Simulation summary

Q: What does HSE06 give for wurtzite GaN with Sb on 33.3% of the cation sites (stress-free, one quasi-random Ga32Sb16N48 cell) (remark: not checked against measurements; functionals disagree widely)?
A: The electromechanical coupling coefficient k_t² is 14.6 %.

Task: estimate the PBEsol result for wurtzite AlN co-doped with Ca (8.33% of cation sites) and Si (8.33% of cation sites) ((0001) film, -3% biaxial strain, one Al40Ca4Si4N48 SQS) (remark: the same calculation in r2SCAN+rVV10 missed its lab check).
Answer: electromechanical coupling coefficient k_t² 2.9 %

Q: What does PBEsol give for In-substituted wurtzite GaN (8.33% cation-site substitution) ((0001) film, +1% biaxial strain, one Ga44In4N48 SQS) (remark: not checked against measurements)?
A: The electromechanical coupling coefficient k_t² is 2.3 %.

Task: estimate the PBEsol result for wurtzite GaN co-doped with Li (4.17% of cation sites) and Ti (8.33% of cation sites) (σ = 0, single SQS configuration, Ga42Ti4Li2N48) (remark: not checked against measurements).
Answer: electromechanical coupling coefficient k_t² 1.7 %

Task: estimate the LDA result for Al0.75Sc0.25N (wurtzite), Hf content 6.25% of cation sites, compensating cation vacancies 2.08% of cation sites ((0001) film, -3% biaxial strain, one Al32Sc12Hf3N48 SQS) (remark: the same calculation in r2SCAN+rVV10 missed its lab check).
Answer: electromechanical coupling coefficient k_t² 13.1 %

Q: What does r2SCAN give for Gd-substituted wurtzite GaN (16.7% cation-site substitution) ((0001) film, +3% biaxial strain, one Ga40Gd8N48 SQS) (remark: not checked against measurements)?
A: The electromechanical coupling coefficient k_t² is 8.2 %.

Task: estimate the HSE06 result for Zn0.67Mg0.33O (wurtzite), Sc content 4.17% of cation sites, compensating cation vacancies 2.08% of cation sites (σ = 0, single SQS configuration, Zn29Mg16Sc2O48) (remark: not checked against measurements; functionals disagree widely).
Answer: electromechanical coupling coefficient k_t² 34.3 %

Task: estimate the PBEsol result for Nd-substituted wurtzite GaN (4.17% cation-site substitution) (σ = 0, single SQS configuration, Ga46Nd2N48) (remark: not checked against measurements).
Answer: electromechanical coupling coefficient k_t² 1.8 %

Q: What does r2SCAN+rVV10 give for Lu-substituted wurtzite GaN (8.33% cation-site substitution) ((0001) film, +3% biaxial strain, one Ga44Lu4N48 SQS) (remark: not checked against measurements)?
A: The electromechanical coupling coefficient k_t² is 7.3 %.

Q: What does r2SCAN+rVV10 give for Sc-substituted wurtzite GaN (33.3% cation-site substitution) (σ = 0, single SQS configuration, Ga32Sc16N48) (remark: not checked against measurements)?
A: The electromechanical coupling coefficient k_t² is 10.1 %.

Q: What does r2SCAN+rVV10 give for wurtzite AlN co-doped with Mg (16.7% of cation sites) and Ti (16.7% of cation sites) ((0001) film, +1% biaxial strain, one Al32Mg8Ti8N48 SQS) (remark: this method missed its lab check)?
A: The electromechanical coupling coefficient k_t² is 16.9 %.

Q: What does LDA give for wurtzite AlN co-doped with Zn (8.33% of cation sites) and Ta (4.17% of cation sites) (σ = 0, single SQS configuration, Al42Zn4Ta2N48) (remark: the same calculation in r2SCAN+rVV10 missed its lab check)?
A: The electromechanical coupling coefficient k_t² is 9.0 %.